First-principles data

Q: What does r²SCAN give for TiRu₇O₁₆ (100) in Immm, orthorhombic?
A: The workfunction is 5.8 eV.

Task: estimate the r²SCAN result for Mg₂Ga (101) in Pnma, orthorhombic.
Answer: workfunction 3.7 eV